Computed values

| compound | method | remark | Ead, free-atom reference (negative for exothermic adsorption) [eV] |
|---|---|---|---|
| Mo/Cu(100) (single Mo adatom, 0.25 ML N) | DFT (PBEsol) | the same calculation in r2SCAN+rVV10 missed its lab check on metal adatoms; the adatom is metastable, as it's lower once it enters or rearranges the surface; the added element's arrangement is assumed | -5.736 |